| Compound | Space group | System | Functional | Substitution energy [eV] |
|---|---|---|---|---|
| BaPtZn3 | I4mm | Ag atom occupying a Zn lattice site (Ag(Zn)) (5-fold site), on 1 of 15 sublattice sites | r2SCAN | 0.06 |
| Nb3Ir | Pm-3n | Ta substituting for Nb, 1 in 24 | PBEsol | -0.08 |